{"compound": "Al2Ti5C3", "space_group": "No. 166", "system": "dilute Rh impurity", "method": "GGA-PBEsol", "Al-site substitutional solution enthalpy of Rh [eV]": -0.16, "ΔH_sol(Rh on Al site) at saturation [eV]": 1.46, "change in supercell volume on replacing one aluminum atom with rhodium [Å3]": -3.4}